Computed values

Crystal, Symmetry, Functional, Theoretical band-gap energy [eV]
PbNaCl3, #63, HSE06 hybrid DFT, 4.24
CrMg6S8, #225, r2SCAN meta-GGA, 0.00
TlKS3, #36, r²SCAN+rVV10, 1.05
Na2PaTaN4, P2/m, HSE06 hybrid DFT, 1.85